## β-Si3N4(0001) with 6.0 NH2 and 6.0 NH per nm², etch step (*N)2(*NH)SnF + H2O(g) → (*N)2SnF(OH)···*NH2 (H2O adding across the Sn-N back bond (to *NH); Sn in place of the reacting Si atom), 1.50 nm² cell
r²SCAN+rVV10 results
ZPE correction to the activation energy from the adsorbed state: -0.11 eV
ΔE_ZPE of the transition state vs. separated reactants: 0.02 eV
zero-point contribution to the adsorption energy of the reactant: 0.13 eV
ZPE correction to ΔE_rxn (product relative to separated reactants): 0.14 eV

## otherwise clean Ge(001)-2×1, strained by −3.0% in its plane, reaction Cl* + H* → HCl(g) (recombinative desorption) at the two atoms of one dimer (Ge-Cl and Ge-H), 2.41 nm² cell
transition-state theory on r²SCAN+rVV10 results
remark: this method missed its lab check on barriers; the products lie above the transition state
log10 of the rate constant in s⁻¹ at 300 °C: -0.8
log10 of the rate constant in s⁻¹ at 400 °C: 1.3
log10 of the rate constant in s⁻¹ at 500 °C: 2.8

## amorphous HfO2 with 6.7 F per nm², reaction Hf(PMe3)2* + 4 F* → Hf vacancy + HfF4(PMe3)2(g) at a top Hf atom (originally bonded to 5 F and 1 O), 1.19 nm² cell
HSE06-D3(BJ)//r²SCAN+rVV10 results
remark: not checked against measurements; a state may be metastable; crowded by its periodic images; one patch of a glass that a learned potential made; the surface is metastable, as it has a lower form
energy to desorb the etch product: 4.18 eV

## bare Ru(0001), reaction Hf(OiPr)4 → C12H27HfO4* + H* (by C-H scission; Hf(OiPr)4 = tetraisopropoxohafnium) at a full inhibitor layer of (dimethylamino)trimethylsilane (bound by SiMe3(NMe2) → SiC5H14N* + ½ H2; 1.9 per nm²), 1.57 nm² cell
optB88-vdW//r²SCAN+rVV10 results
remark: not checked against measurements; an unconfirmed saddle; the inhibitors move aside, over an unknown barrier
E_TS − E(separated reactants): -0.19 eV
activation energy from the adsorbed state: 0.59 eV
ΔE_TS, inhibited minus uninhibited surface, each at its best site: 1.94 eV